The point defect Ta_i in diamond cubic Si (charge +1, spin 1, about C3v symmetry, nucleus: Si with 4 Si at 2.33 to 2.46 Å and 1 Ta at 2.44 Å, 2.44 Å from the atom with the most spin) was studied in DFT-HSE06 (remark: the ground state is unsure; sensitive to the k-mesh), where its Voronoi atomic spin population ρ equals 0.040 electrons, its s-projected spin magnetization within the atom's PAW sphere equals -0.002 electrons, its p-projected spin magnetization within the atom's PAW sphere equals -0.002 electrons and its d contribution to the site's PAW-sphere spin magnetisation equals 0.006 electrons. B_Ge-V_Si in zinc-blende Si0.5Ge0.5 [F-43m, cubic] (an ordered alloy, charge 0, spin 1/2, about Cs symmetry, nucleus: Si with 4 Ge at 2.40 to 2.41 Å, 6.08 Å from the atom with the most spin, mean of 2 alike) was studied in r²SCAN on HSE06 geometries, where its Voronoi atomic spin population ρ equals 0.021 electrons. V_N-H_i in beta-Si3N4 (charge +1, spin 1/2, on the N site with 3 Si at a mean 1.73 Å, about Cs symmetry, nucleus: Si with 1 H at 1.54 Å and 3 N at 1.70 to 1.71 Å, 3.38 Å from the atom with the most spin) was studied in DD-PBE0 on HSE06 geometries (remark: this charge is never the stable one), where its Voronoi atomic spin population ρ equals 0.083 electrons. Within PBEsol on HSE06 geometries, the point defect V_O in baddeleyite-type HfO2 (charge +1, spin 1/2, on the O site with 3 Hf at a mean 2.08 Å, about C1 symmetry, nucleus: Hf with 7 O at 2.04 to 2.24 Å, 6.25 Å from the atom with the most spin) is found to have a Voronoi atomic spin population ρ of 0.005 electrons. The point defect Si_i in 4H-SiC (4H polytype, charge +3, spin 1/2, about C3v symmetry, nucleus: Si with 3 C at 1.83 Å and 6 Si at 2.36 to 2.37 Å, part of the defect and with the most spin) was studied in DD-PBE0 on HSE06 geometries (remark: this charge is never the stable one), where its Voronoi atomic spin population ρ equals 0.332 electrons. Within DFT-HSE06, the point defect C_i in quartz (SiO2) [P3221, trigonal] (charge +1, spin 1/2, about C1 symmetry, nucleus: Si with 3 O at 1.58 to 1.59 Å and 1 C at 2.00 Å, 2.64 Å from the atom with the most spin) (remark: a lower, rearranged state exists) is found to have a Voronoi atomic spin population ρ of 0.096 electrons, a s-projected spin magnetization within the atom's PAW sphere of 0.018 electrons, a p-projected spin magnetization within the atom's PAW sphere of 0.039 electrons and a d contribution to the site's PAW-sphere spin magnetisation of 0.020 electrons. A vacancy of La in hexagonal La2O3 [P-3m1] (charge 0, spin 1/2, about C1 symmetry, nucleus: La with 7 O at 2.27 to 2.86 Å, 3.35 Å from the atom with the most spin) was studied in DD-PBE0 on HSE06 geometries (remark: a lower, rearranged state exists; the state is in doubt), where its Voronoi atomic spin population ρ equals 0.004 electrons. Within r²SCAN on HSE06 geometries, V_O-V_O in HfSiO4 [I41/amd, tetragonal] (charge +1, spin 1/2, about C2v symmetry, nucleus: Si with 4 O at 1.62 to 1.65 Å, 5.43 Å from the atom with the most spin, mean of 2 alike) is found to have a Voronoi atomic spin population ρ of 0.003 electrons. Si_Zn-V_Zn in wurtzite ZnO (charge +1, spin 1/2, about C1 symmetry, nucleus: Zn with 4 O at 1.97 to 1.98 Å, 3.56 Å from the atom with the most spin) was studied in r²SCAN on HSE06 geometries, where its Voronoi atomic spin population ρ equals 0.001 electrons. Ni on Ga's site in wurtzite GaN [P63mc] (charge 0, spin 3/2, about C3v symmetry, nucleus: Ni with 4 N at 1.94 to 1.95 Å, part of the defect and with the most spin) was studied in DD-PBE0 on HSE06 geometries, where its Voronoi atomic spin population ρ equals 1.913 electrons.